Relaxed structures from a DFT study of Nb at the (21-31) twin boundary in hcp Ru

They can include metastable forms and reference structures, such as a clean host or a free molecule. Learned potentials proposed many of the starting structures, and made any amorphous part.

A periodic cell (NbRu167), relaxed in r2SCAN with the first 24 atoms held:
168
Lattice="8.6692 6.1701 0 -6.474 6.1701 0 0 0 24.8674" pbc="T T T"
Ru -2.416 6.273 0.571
Ru 2.632 6.273 0.571
Ru 7.68 6.273 0.571
Ru -1.919 2.56 0.914
Ru 3.129 2.56 0.914
Ru 1.702 8.73 0.914
Ru -0.534 4.715 1.592
Ru 4.514 4.715 1.592
Ru 3.087 10.885 1.592
Ru 0.551 2.303 1.689
Ru -0.875 8.473 1.689
Ru 4.173 8.473 1.689
Ru -2.361 2.955 23.524
Ru 2.687 2.955 23.524
Ru -3.431 5.287 23.465
Ru 1.617 5.287 23.465
Ru 6.665 5.287 23.465
Ru 1.261 9.125 23.524
Ru 0.234 3.251 24.295
Ru -1.192 9.421 24.295
Ru 3.856 9.421 24.295
Ru -5.105 6.892 24.648
Ru -0.057 6.892 24.648
Ru 4.99 6.892 24.648
Ru -3.016 4.409 2.399
Ru 2.032 4.409 2.399
Ru 0.606 10.579 2.401
Ru -4.115 6.79 2.509
Ru 0.933 6.79 2.509
Ru 5.981 6.79 2.51
Ru -0.159 0.358 3.259
Ru -1.586 6.528 3.256
Ru 3.463 6.528 3.259
Ru -1.243 2.752 3.475
Ru 3.806 2.753 3.475
Ru 2.379 8.923 3.476
Ru 1.278 2.457 4.157
Ru -0.147 8.629 4.157
Ru 4.9 8.628 4.158
Ru -4.86 4.863 4.255
Ru 0.187 4.862 4.251
Ru 5.236 4.863 4.256
Ru -2.337 4.572 4.987
Ru 2.712 4.573 4.989
Ru 1.286 10.743 4.991
Ru -3.403 6.969 5.133
Ru 1.646 6.969 5.134
Ru 6.693 6.967 5.134
Ru -0.879 6.677 5.847
Ru 0.546 0.507 5.852
Ru 4.169 6.677 5.854
Ru -0.529 2.926 6.015
Ru -1.953 9.097 6.017
Ru 3.092 9.098 6.018
Ru 2.003 2.614 6.729
Ru 0.576 8.787 6.727
Ru 5.622 8.785 6.728
Ru -4.132 5.032 6.874
Ru 0.921 5.032 6.869
Ru 5.968 5.033 6.878
Ru -1.607 4.748 7.616
Ru 3.449 4.748 7.623
Ru 2.017 10.919 7.631
Ru -2.664 7.142 7.75
Ru 2.39 7.144 7.753
Ru 7.437 7.141 7.755
Ru -5.192 6.845 8.469
Ru -0.149 6.839 8.454
Ru 4.91 6.845 8.472
Ru 0.195 3.09 8.586
Ru -1.231 9.262 8.596
Ru 3.82 9.265 8.591
Ru -2.304 2.797 9.274
Ru 2.747 2.793 9.28
Ru 1.325 8.977 9.278
Ru -3.44 5.18 9.522
Ru 1.627 5.164 9.496
Ru 6.658 5.178 9.537
Ru -0.914 4.899 10.214
Ru 4.13 4.889 10.262
Ru 2.698 11.062 10.265
Ru -0.532 1.113 10.352
Ru -1.96 7.278 10.356
Ru 3.117 7.28 10.353
Ru 0.616 7.044 10.939
Ru -4.483 7.064 11.018
Ru 5.64 7.056 11.034
Ru 0.936 3.244 11.073
Ru -0.493 9.371 11.094
Ru 4.561 9.38 11.089
Ru -1.641 2.938 11.853
Ru 3.377 2.908 11.876
Ru 1.957 9.074 11.865
Ru -2.846 5.417 12.187
Ru 2.273 5.444 12.177
Ru 7.31 5.442 12.208
Ru -5.484 6.084 13.005
Nb -0.51 6.105 12.971
Ru 4.621 6.077 13.009
Ru 0.547 3.566 13.366
Ru -0.922 9.774 13.355
Ru 4.111 9.779 13.354
Ru -0.905 1.458 14.03
Ru 2.709 7.619 14.023
Ru -1.967 3.87 14.116
Ru 3.074 3.905 14.124
Ru -2.347 7.67 14.082
Ru 1.649 10.046 14.127
Ru 5.201 7.933 14.846
Ru 1.576 1.754 14.865
Ru -3.775 5.552 14.943
Ru 0.171 7.975 14.9
Ru 1.273 5.549 14.978
Ru 6.309 5.552 14.957
Ru -1.274 5.818 15.721
Ru 3.787 5.83 15.707
Ru 2.354 11.988 15.703
Ru -0.189 3.432 15.92
Ru -1.619 9.603 15.924
Ru 3.439 9.593 15.922
Ru -2.704 3.72 16.596
Ru 2.342 3.714 16.602
Ru 0.919 9.887 16.611
Ru -3.053 7.488 16.715
Ru 2.015 7.485 16.711
Ru 7.054 7.484 16.699
Ru 0.904 1.606 17.441
Ru -0.513 7.772 17.444
Ru 4.537 7.776 17.442
Ru -4.496 5.378 17.578
Ru 0.551 5.375 17.585
Ru 5.601 5.384 17.587
Ru -1.974 5.668 18.304
Ru 3.077 5.666 18.301
Ru 1.65 11.836 18.297
Ru -0.896 3.249 18.464
Ru 4.154 3.248 18.467
Ru 2.728 9.418 18.469
Ru -3.426 3.558 19.175
Ru 1.622 3.558 19.177
Ru 0.197 9.73 19.179
Ru -3.77 7.311 19.327
Ru 1.281 7.31 19.325
Ru 6.33 7.31 19.324
Ru 0.18 1.424 20.077
Ru -1.247 7.594 20.078
Ru 3.802 7.593 20.074
Ru -5.24 5.202 20.2
Ru -0.192 5.201 20.205
Ru 4.857 5.201 20.204
Ru -2.707 5.496 20.918
Ru 2.342 5.495 20.919
Ru 7.39 5.495 20.918
Ru -1.62 3.08 21.038
Ru 3.429 3.079 21.039
Ru 2.003 9.248 21.039
Ru 0.879 3.373 21.723
Ru -0.547 9.544 21.724
Ru 4.502 9.544 21.72
Ru -4.459 7.163 21.974
Ru 0.589 7.163 21.975
Ru 5.637 7.164 21.973
Ru -0.501 1.278 22.701
Ru -1.928 7.448 22.701
Ru 3.121 7.448 22.702
Ru -0.889 5.061 22.8
Ru 4.159 5.062 22.802
Ru 2.733 11.232 22.8

A periodic cell (NbRu167), relaxed in r2SCAN with the first 24 atoms held:
168
Lattice="8.6692 6.1701 0 -6.474 6.1701 0 0 0 24.8674" pbc="T T T"
Ru -2.416 6.273 0.571
Ru 2.632 6.273 0.571
Ru 7.68 6.273 0.571
Ru -1.919 2.56 0.914
Ru 3.129 2.56 0.914
Ru 1.702 8.73 0.914
Ru -0.534 4.715 1.592
Ru 4.514 4.715 1.592
Ru 3.087 10.885 1.592
Ru 0.551 2.303 1.689
Ru -0.875 8.473 1.689
Ru 4.173 8.473 1.689
Ru -2.361 2.955 23.524
Ru 2.687 2.955 23.524
Ru -3.431 5.287 23.465
Ru 1.617 5.287 23.465
Ru 6.665 5.287 23.465
Ru 1.261 9.125 23.524
Ru 0.234 3.251 24.295
Ru -1.192 9.421 24.295
Ru 3.856 9.421 24.295
Ru -5.105 6.892 24.648
Ru -0.057 6.892 24.648
Ru 4.99 6.892 24.648
Ru -3.017 4.413 2.401
Ru 2.031 4.412 2.4
Ru 0.605 10.582 2.402
Ru -4.116 6.793 2.511
Ru 0.932 6.793 2.511
Ru 5.98 6.793 2.512
Ru -0.16 0.362 3.26
Ru -1.587 6.532 3.26
Ru 3.461 6.532 3.259
Ru -1.244 2.758 3.476
Ru 3.803 2.758 3.477
Ru 2.377 8.928 3.476
Ru 1.275 2.464 4.159
Ru -0.151 8.635 4.159
Ru 4.898 8.635 4.158
Ru -4.863 4.869 4.257
Ru 0.185 4.869 4.257
Ru 5.232 4.869 4.256
Ru -2.339 4.579 4.992
Ru 2.707 4.58 4.99
Ru 1.281 10.75 4.993
Ru -3.405 6.976 5.138
Ru 1.642 6.977 5.135
Ru 6.69 6.976 5.136
Ru 0.544 0.516 5.858
Ru -0.883 6.686 5.856
Ru 4.164 6.685 5.855
Ru -0.533 2.937 6.02
Ru -1.958 9.106 6.018
Ru 3.089 9.107 6.018
Ru 1.998 2.626 6.731
Ru 0.57 8.796 6.732
Ru 5.619 8.797 6.73
Ru -4.135 5.044 6.879
Ru 0.913 5.045 6.879
Ru 5.963 5.044 6.878
Ru -1.612 4.759 7.628
Ru 3.437 4.761 7.622
Ru 2.015 10.93 7.628
Ru -2.666 7.151 7.758
Ru 2.379 7.155 7.758
Ru 7.434 7.154 7.758
Ru -5.19 6.861 8.477
Ru -0.158 6.858 8.481
Ru 4.903 6.861 8.469
Ru 0.189 3.106 8.59
Ru -1.238 9.276 8.594
Ru 3.81 9.277 8.591
Ru -2.312 2.808 9.28
Ru 2.734 2.808 9.272
Ru 1.314 8.984 9.28
Ru -3.445 5.194 9.529
Ru 1.607 5.202 9.523
Ru 6.661 5.19 9.52
Ru 4.137 4.927 10.224
Ru -0.928 4.905 10.253
Ru 3.081 7.299 10.347
Ru 2.695 11.076 10.265
Ru -0.527 1.12 10.35
Ru -1.971 7.3 10.391
Ru 0.567 7.072 11.019
Ru 5.625 7.054 11.02
Ru 0.923 3.251 11.078
Ru -4.458 7.081 11.069
Ru -0.496 9.409 11.084
Ru 4.547 9.383 11.079
Ru 3.382 3.03 11.819
Ru -1.651 2.895 11.863
Ru 1.952 9.095 11.868
Ru -2.79 5.355 12.155
Ru 2.242 5.497 12.208
Ru 7.314 5.457 12.215
Ru -0.39 5.957 12.998
Ru -5.46 6.071 13.021
Ru 4.61 6.079 13.006
Ru 0.551 3.533 13.367
Ru 4.133 9.747 13.352
Ru -0.887 9.822 13.358
Nb -2.419 7.518 13.741
Ru -0.886 1.444 14.042
Ru 2.738 7.619 14.037
Ru -1.95 3.861 14.118
Ru 3.069 3.895 14.113
Ru 1.663 10.044 14.127
Ru 0.191 7.916 14.831
Ru 1.58 1.752 14.892
Ru 5.22 7.923 14.852
Ru -3.78 5.512 14.966
Ru 1.254 5.543 14.961
Ru 6.321 5.551 14.962
Ru -1.25 5.82 15.681
Ru 3.79 5.808 15.709
Ru 2.359 11.977 15.713
Ru -0.187 3.421 15.932
Ru -1.613 9.577 15.902
Ru 3.442 9.578 15.927
Ru -2.696 3.702 16.602
Ru 2.358 3.695 16.593
Ru 0.92 9.868 16.596
Ru -3.032 7.479 16.729
Ru 2.014 7.472 16.699
Ru 7.062 7.475 16.706
Ru -0.512 7.765 17.419
Ru 4.541 7.76 17.442
Ru 0.915 1.593 17.451
Ru -4.486 5.365 17.577
Ru 0.56 5.365 17.58
Ru 5.602 5.36 17.574
Ru -1.965 5.656 18.299
Ru 3.075 5.662 18.296
Ru 1.655 11.825 18.3
Ru -0.891 3.24 18.466
Ru 4.161 3.238 18.459
Ru 2.729 9.405 18.464
Ru -3.42 3.548 19.174
Ru 1.629 3.548 19.176
Ru 0.199 9.72 19.172
Ru -3.76 7.298 19.321
Ru 1.282 7.303 19.321
Ru 6.331 7.3 19.323
Ru 0.183 1.415 20.076
Ru -1.241 7.585 20.071
Ru 3.803 7.587 20.071
Ru -5.237 5.193 20.205
Ru -0.187 5.194 20.2
Ru 4.859 5.195 20.201
Ru -2.703 5.489 20.918
Ru 2.344 5.49 20.917
Ru 7.39 5.488 20.917
Ru -1.617 3.072 21.039
Ru 3.431 3.072 21.037
Ru 2.005 9.241 21.036
Ru 0.883 3.369 21.72
Ru -0.545 9.539 21.721
Ru 4.502 9.538 21.722
Ru -4.456 7.159 21.972
Ru 0.59 7.16 21.971
Ru 5.638 7.159 21.971
Ru -0.5 1.275 22.702
Ru -1.925 7.445 22.7
Ru 3.122 7.445 22.702
Ru -0.889 5.059 22.8
Ru 4.159 5.059 22.799
Ru 2.734 11.229 22.799

A periodic cell (NbRu167), relaxed in r2SCAN with the first 24 atoms held:
168
Lattice="8.6692 6.1701 0 -6.474 6.1701 0 0 0 24.8674" pbc="T T T"
Ru -2.416 6.273 0.571
Ru 2.632 6.273 0.571
Ru 7.68 6.273 0.571
Ru -1.919 2.56 0.914
Ru 3.129 2.56 0.914
Ru 1.702 8.73 0.914
Ru -0.534 4.715 1.592
Ru 4.514 4.715 1.592
Ru 3.087 10.885 1.592
Ru 0.551 2.303 1.689
Ru -0.875 8.473 1.689
Ru 4.173 8.473 1.689
Ru -2.361 2.955 23.524
Ru 2.687 2.955 23.524
Ru -3.431 5.287 23.465
Ru 1.617 5.287 23.465
Ru 6.665 5.287 23.465
Ru 1.261 9.125 23.524
Ru 0.234 3.251 24.295
Ru -1.192 9.421 24.295
Ru 3.856 9.421 24.295
Ru -5.105 6.892 24.648
Ru -0.057 6.892 24.648
Ru 4.99 6.892 24.648
Ru -3.015 4.408 2.401
Ru 2.032 4.408 2.401
Ru 0.605 10.579 2.4
Ru -4.115 6.789 2.51
Ru 0.933 6.79 2.511
Ru 5.981 6.79 2.51
Ru -0.159 0.357 3.259
Ru -1.586 6.527 3.258
Ru 3.463 6.527 3.257
Ru -1.243 2.752 3.477
Ru 3.804 2.751 3.475
Ru 2.379 8.922 3.475
Ru 1.278 2.458 4.158
Ru -0.149 8.627 4.157
Ru 4.9 8.627 4.158
Ru -4.861 4.861 4.254
Ru 0.187 4.861 4.256
Ru 5.234 4.861 4.254
Ru -2.338 4.571 4.992
Ru 2.711 4.57 4.988
Ru 1.285 10.741 4.989
Ru -3.404 6.966 5.132
Ru 1.643 6.966 5.128
Ru 6.692 6.966 5.135
Ru 0.546 0.504 5.854
Ru -0.882 6.674 5.85
Ru 4.167 6.674 5.853
Ru -0.53 2.925 6.017
Ru -1.956 9.094 6.017
Ru 3.094 9.096 6.016
Ru 1.999 2.613 6.731
Ru 0.577 8.782 6.729
Ru 5.624 8.784 6.729
Ru -4.131 5.029 6.878
Ru 0.918 5.033 6.875
Ru 5.967 5.029 6.875
Ru -1.606 4.745 7.627
Ru 3.448 4.742 7.623
Ru 2.018 10.916 7.624
Ru -2.666 7.139 7.752
Ru 2.388 7.136 7.756
Ru 7.437 7.139 7.754
Ru -5.194 6.841 8.474
Ru -0.152 6.849 8.458
Ru 4.911 6.839 8.462
Ru 0.194 3.089 8.598
Ru -1.232 9.251 8.589
Ru 3.812 9.261 8.589
Ru -2.306 2.792 9.283
Ru 2.741 2.8 9.286
Ru 1.312 8.968 9.275
Ru -3.439 5.168 9.526
Ru 1.596 5.168 9.489
Ru 6.665 5.177 9.521
Ru 4.128 4.895 10.246
Ru -0.914 4.881 10.257
Ru -1.973 7.261 10.328
Ru 3.102 7.298 10.321
Ru 2.694 11.051 10.26
Ru -0.532 1.102 10.357
Ru -4.469 7.04 11.021
Ru 0.537 7.05 11.012
Ru 5.637 7.049 11.008
Ru 0.948 3.208 11.098
Ru -0.494 9.401 11.088
Ru 4.554 9.387 11.095
Ru -1.661 2.916 11.862
Ru 3.42 2.877 11.857
Ru 1.951 9.052 11.874
Ru -2.799 5.445 12.207
Ru 7.315 5.435 12.187
Nb 2.265 5.506 12.264
Ru -5.487 6.071 13.008
Ru -0.465 6.101 13.004
Ru 4.649 6.119 13.021
Ru 0.476 3.61 13.355
Ru -0.927 9.793 13.356
Ru 4.119 9.787 13.353
Ru -0.9 1.456 14.033
Ru -2.316 7.632 14.045
Ru -1.98 3.879 14.127
Ru 3.078 3.873 14.123
Ru 2.741 7.669 14.1
Ru 1.651 10.054 14.125
Ru 1.588 1.776 14.839
Ru 0.162 7.942 14.85
Ru 5.223 7.95 14.869
Ru -3.787 5.562 14.955
Ru 1.251 5.567 14.965
Ru 6.318 5.557 14.975
Ru -1.272 5.819 15.714
Ru 3.776 5.826 15.705
Ru 2.355 11.995 15.708
Ru -0.181 3.43 15.923
Ru -1.6 9.597 15.924
Ru 3.442 9.605 15.929
Ru -2.699 3.723 16.606
Ru 2.345 3.724 16.602
Ru 0.918 9.894 16.601
Ru -3.04 7.488 16.703
Ru 2.006 7.487 16.712
Ru 7.061 7.486 16.71
Ru 0.914 1.608 17.435
Ru -0.512 7.773 17.441
Ru 4.536 7.777 17.442
Ru -4.496 5.383 17.58
Ru 0.55 5.379 17.591
Ru 5.599 5.38 17.582
Ru -1.973 5.67 18.301
Ru 3.076 5.669 18.302
Ru 1.652 11.84 18.301
Ru -0.894 3.249 18.468
Ru 4.156 3.249 18.465
Ru 2.728 9.421 18.468
Ru -3.424 3.56 19.176
Ru 1.625 3.559 19.176
Ru 0.197 9.731 19.176
Ru -3.767 7.314 19.325
Ru 1.28 7.314 19.33
Ru 6.328 7.311 19.326
Ru 0.181 1.424 20.075
Ru -1.246 7.596 20.074
Ru 3.802 7.595 20.076
Ru -5.238 5.203 20.203
Ru -0.19 5.202 20.201
Ru 4.856 5.203 20.203
Ru -2.705 5.497 20.919
Ru 2.342 5.495 20.919
Ru 7.39 5.496 20.918
Ru -1.618 3.08 21.038
Ru 3.429 3.078 21.037
Ru 2.003 9.25 21.039
Ru 0.88 3.375 21.722
Ru -0.547 9.545 21.722
Ru 4.502 9.545 21.722
Ru -4.459 7.164 21.973
Ru 0.589 7.164 21.973
Ru 5.637 7.164 21.974
Ru -0.501 1.279 22.7
Ru -1.927 7.448 22.702
Ru 3.121 7.448 22.702
Ru -0.889 5.062 22.803
Ru 4.16 5.062 22.801
Ru 2.733 11.233 22.801

A periodic cell (NbRu167), relaxed in r2SCAN with the first 24 atoms held:
168
Lattice="8.6692 6.1701 0 -6.474 6.1701 0 0 0 24.8674" pbc="T T T"
Ru -2.416 6.273 0.571
Ru 2.632 6.273 0.571
Ru 7.68 6.273 0.571
Ru -1.919 2.56 0.914
Ru 3.129 2.56 0.914
Ru 1.702 8.73 0.914
Ru -0.534 4.715 1.592
Ru 4.514 4.715 1.592
Ru 3.087 10.885 1.592
Ru 0.551 2.303 1.689
Ru -0.875 8.473 1.689
Ru 4.173 8.473 1.689
Ru -2.361 2.955 23.524
Ru 2.687 2.955 23.524
Ru -3.431 5.287 23.465
Ru 1.617 5.287 23.465
Ru 6.665 5.287 23.465
Ru 1.261 9.125 23.524
Ru 0.234 3.251 24.295
Ru -1.192 9.421 24.295
Ru 3.856 9.421 24.295
Ru -5.105 6.892 24.648
Ru -0.057 6.892 24.648
Ru 4.99 6.892 24.648
Ru -3.015 4.409 2.406
Ru 2.031 4.409 2.402
Ru 0.606 10.578 2.402
Ru -4.115 6.791 2.512
Ru 0.933 6.79 2.511
Ru 5.981 6.789 2.51
Ru -0.158 0.357 3.258
Ru -1.585 6.528 3.258
Ru 3.462 6.527 3.259
Ru -1.243 2.75 3.474
Ru 3.807 2.751 3.477
Ru 2.378 8.92 3.477
Ru 1.28 2.457 4.157
Ru -0.148 8.628 4.158
Ru 4.898 8.626 4.155
Ru -4.863 4.859 4.253
Ru 0.187 4.86 4.258
Ru 5.233 4.861 4.256
Ru -2.337 4.567 4.989
Ru 2.711 4.57 4.993
Ru 1.284 10.739 4.994
Ru -3.4 6.963 5.132
Ru 1.643 6.966 5.137
Ru 6.693 6.966 5.136
Ru 0.547 0.504 5.855
Ru -0.878 6.673 5.861
Ru 4.166 6.672 5.853
Ru -0.526 2.922 6.018
Ru -1.955 9.095 6.022
Ru 3.094 9.097 6.017
Ru 2.012 2.607 6.728
Ru 0.578 8.784 6.734
Ru 5.624 8.783 6.734
Ru -4.13 5.029 6.88
Ru 0.915 5.026 6.889
Ru 5.968 5.032 6.876
Ru -1.6 4.745 7.611
Ru 3.45 4.744 7.623
Ru 2.017 10.916 7.628
Ru -2.655 7.134 7.765
Ru 2.384 7.134 7.759
Ru 7.435 7.134 7.756
Ru -5.193 6.844 8.47
Ru -0.145 6.846 8.469
Ru 4.896 6.838 8.469
Ru 0.204 3.074 8.587
Ru -1.231 9.258 8.6
Ru 3.81 9.257 8.593
Ru -2.322 2.767 9.276
Ru 2.728 2.8 9.273
Ru 1.316 8.968 9.284
Ru -3.451 5.174 9.513
Ru 1.625 5.179 9.535
Ru 6.653 5.173 9.518
Ru 4.123 4.886 10.265
Ru 2.687 11.072 10.262
Ru -0.54 1.116 10.366
Nb -0.92 4.862 10.378
Ru -1.966 7.298 10.356
Ru 3.082 7.279 10.36
Ru -4.448 7.022 11.011
Ru 5.611 7.032 11.01
Ru 0.962 3.149 11.112
Ru 0.594 7.079 11.057
Ru -0.488 9.403 11.096
Ru 4.55 9.394 11.079
Ru -1.718 2.865 11.906
Ru 3.408 2.909 11.873
Ru 1.977 9.106 11.864
Ru 2.259 5.439 12.199
Ru 7.296 5.458 12.212
Ru -2.828 5.454 12.26
Ru -5.496 6.085 13.01
Ru -0.435 6.126 13.037
Ru 4.605 6.075 13.009
Ru 0.472 3.663 13.335
Ru -0.932 9.797 13.358
Ru 4.117 9.803 13.353
Ru 2.729 7.638 14.03
Ru -0.886 1.468 14.056
Ru -1.976 3.885 14.146
Ru 3.06 3.884 14.124
Ru -2.315 7.646 14.054
Ru 1.645 10.056 14.126
Ru 1.589 1.78 14.837
Ru 5.211 7.943 14.841
Ru 0.167 7.958 14.86
Ru -3.786 5.569 14.959
Ru 1.26 5.573 14.959
Ru 6.311 5.566 14.952
Ru -1.27 5.829 15.718
Ru 3.779 5.824 15.701
Ru 2.354 11.993 15.708
Ru -0.176 3.431 15.915
Ru -1.614 9.601 15.92
Ru 3.439 9.597 15.916
Ru -2.702 3.725 16.602
Ru 2.344 3.726 16.601
Ru 0.919 9.894 16.6
Ru -3.041 7.492 16.703
Ru 2.012 7.489 16.703
Ru 7.057 7.488 16.703
Ru 0.912 1.61 17.432
Ru -0.516 7.78 17.438
Ru 4.534 7.779 17.436
Ru -4.497 5.382 17.582
Ru 0.552 5.383 17.582
Ru 5.599 5.385 17.579
Ru -1.972 5.671 18.301
Ru 3.077 5.671 18.298
Ru 1.651 11.841 18.299
Ru -0.894 3.251 18.463
Ru 4.153 3.252 18.464
Ru 2.728 9.422 18.463
Ru -3.425 3.561 19.176
Ru 1.622 3.562 19.174
Ru 0.197 9.733 19.174
Ru -3.768 7.314 19.324
Ru 1.28 7.314 19.323
Ru 6.328 7.313 19.323
Ru 0.18 1.426 20.072
Ru -1.246 7.596 20.074
Ru 3.802 7.596 20.071
Ru -5.239 5.204 20.201
Ru -0.191 5.204 20.201
Ru 4.856 5.204 20.2
Ru -2.706 5.497 20.918
Ru 2.342 5.497 20.917
Ru 7.389 5.498 20.917
Ru -1.618 3.08 21.036
Ru 3.429 3.081 21.037
Ru 2.003 9.251 21.036
Ru 0.88 3.376 21.721
Ru -0.546 9.546 21.72
Ru 4.501 9.546 21.721
Ru -4.459 7.165 21.972
Ru 0.589 7.165 21.972
Ru 5.637 7.165 21.972
Ru -0.501 1.279 22.7
Ru -1.926 7.449 22.7
Ru 3.121 7.449 22.7
Ru -0.889 5.062 22.8
Ru 4.159 5.063 22.799
Ru 2.733 11.233 22.8

A periodic cell (NbRu167), relaxed in r2SCAN with the first 24 atoms held:
168
Lattice="8.6692 6.1701 0 -6.474 6.1701 0 0 0 24.8674" pbc="T T T"
Ru -2.416 6.273 0.571
Ru 2.632 6.273 0.571
Ru 7.68 6.273 0.571
Ru -1.919 2.56 0.914
Ru 3.129 2.56 0.914
Ru 1.702 8.73 0.914
Ru -0.534 4.715 1.592
Ru 4.514 4.715 1.592
Ru 3.087 10.885 1.592
Ru 0.551 2.303 1.689
Ru -0.875 8.473 1.689
Ru 4.173 8.473 1.689
Ru -2.361 2.955 23.524
Ru 2.687 2.955 23.524
Ru -3.431 5.287 23.465
Ru 1.617 5.287 23.465
Ru 6.665 5.287 23.465
Ru 1.261 9.125 23.524
Ru 0.234 3.251 24.295
Ru -1.192 9.421 24.295
Ru 3.856 9.421 24.295
Ru -5.105 6.892 24.648
Ru -0.057 6.892 24.648
Ru 4.99 6.892 24.648
Ru -3.016 4.41 2.402
Ru 2.032 4.409 2.403
Ru 0.606 10.58 2.401
Ru -4.115 6.791 2.511
Ru 0.933 6.791 2.512
Ru 5.981 6.791 2.512
Ru -0.159 0.359 3.262
Ru -1.585 6.529 3.261
Ru 3.463 6.529 3.26
Ru -1.243 2.754 3.478
Ru 3.804 2.754 3.478
Ru 2.378 8.924 3.477
Ru 1.278 2.46 4.161
Ru -0.149 8.63 4.16
Ru 4.898 8.63 4.16
Ru -4.861 4.865 4.258
Ru 0.186 4.864 4.258
Ru 5.234 4.864 4.258
Ru -2.338 4.575 4.993
Ru 2.71 4.574 4.994
Ru 1.284 10.744 4.993
Ru -3.404 6.971 5.137
Ru 1.644 6.97 5.136
Ru 6.692 6.97 5.138
Ru 0.545 0.509 5.858
Ru -0.881 6.678 5.856
Ru 4.167 6.679 5.856
Ru -0.53 2.93 6.021
Ru -1.957 9.1 6.021
Ru 3.091 9.1 6.02
Ru 1.999 2.618 6.735
Ru 0.574 8.787 6.732
Ru 5.622 8.787 6.732
Ru -4.131 5.037 6.881
Ru 0.917 5.036 6.881
Ru 5.964 5.036 6.879
Ru -1.606 4.752 7.632
Ru 3.442 4.75 7.632
Ru 2.014 10.923 7.629
Ru -2.662 7.143 7.759
Ru 2.388 7.144 7.758
Ru 7.435 7.145 7.761
Ru -0.144 6.847 8.474
Ru 4.904 6.85 8.474
Ru -5.193 6.85 8.481
Ru 0.195 3.097 8.602
Ru -1.232 9.265 8.596
Ru 3.814 9.268 8.593
Ru -2.304 2.802 9.278
Ru 2.75 2.796 9.283
Ru 1.314 8.972 9.278
Ru -3.44 5.185 9.53
Ru 1.61 5.173 9.53
Ru 6.652 5.179 9.528
Ru -0.92 4.897 10.255
Ru 4.12 4.897 10.265
Ru 3.09 7.285 10.348
Ru 2.693 11.062 10.254
Ru -0.537 1.113 10.366
Ru -1.963 7.281 10.358
Ru -4.471 7.05 11.04
Ru 0.583 7.059 11.015
Ru 5.627 7.061 11.027
Ru 0.947 3.208 11.088
Ru -0.493 9.388 11.088
Ru 4.554 9.396 11.081
Ru -1.666 2.941 11.847
Ru 3.388 2.909 11.873
Ru 1.966 9.082 11.856
Ru 7.272 5.427 12.194
Ru -2.789 5.461 12.225
Ru 2.263 5.457 12.196
Ru -5.511 5.951 12.957
Ru -0.438 6.124 12.993
Ru 4.619 6.077 13
Ru 0.434 3.731 13.321
Ru 4.134 9.743 13.348
Ru -0.918 9.79 13.354
Ru -0.96 1.448 13.972
Ru -2.261 7.635 14.035
Ru 2.731 7.622 14.032
Ru -1.987 3.861 14.129
Ru 3.079 3.914 14.116
Ru 1.653 10.032 14.118
Nb 1.601 1.765 14.672
Ru -3.762 5.522 14.944
Ru 0.186 7.939 14.86
Ru 5.2 7.928 14.862
Ru 1.268 5.56 14.965
Ru 6.315 5.552 14.95
Ru -1.281 5.823 15.701
Ru 3.783 5.823 15.718
Ru 2.349 11.985 15.694
Ru -0.184 3.42 15.902
Ru -1.618 9.589 15.912
Ru 3.441 9.592 15.919
Ru -2.705 3.707 16.613
Ru 2.345 3.738 16.599
Ru 0.918 9.886 16.598
Ru -3.041 7.485 16.695
Ru 2.008 7.484 16.708
Ru 7.069 7.477 16.693
Ru 0.899 1.593 17.449
Ru -0.506 7.776 17.433
Ru 4.537 7.771 17.441
Ru -4.503 5.383 17.569
Ru 0.547 5.377 17.576
Ru 5.603 5.373 17.581
Ru -1.973 5.657 18.295
Ru 3.077 5.662 18.299
Ru 1.653 11.837 18.292
Ru -0.894 3.248 18.459
Ru 4.156 3.243 18.458
Ru 2.725 9.417 18.463
Ru -3.425 3.559 19.171
Ru 1.623 3.552 19.168
Ru 0.195 9.725 19.175
Ru -3.764 7.307 19.319
Ru 1.283 7.309 19.324
Ru 6.33 7.308 19.32
Ru 0.182 1.424 20.07
Ru -1.245 7.591 20.07
Ru 3.802 7.591 20.073
Ru -5.238 5.2 20.198
Ru -0.191 5.198 20.199
Ru 4.858 5.2 20.2
Ru -2.705 5.493 20.917
Ru 2.342 5.494 20.918
Ru 7.389 5.493 20.918
Ru -1.619 3.079 21.037
Ru 3.429 3.075 21.034
Ru 2.003 9.246 21.035
Ru 0.879 3.373 21.724
Ru -0.547 9.543 21.72
Ru 4.501 9.544 21.721
Ru -4.458 7.164 21.973
Ru 0.589 7.162 21.972
Ru 5.636 7.163 21.97
Ru -0.5 1.278 22.694
Ru -1.927 7.448 22.699
Ru 3.121 7.446 22.699
Ru -0.888 5.062 22.8
Ru 4.159 5.061 22.8
Ru 2.734 11.232 22.799
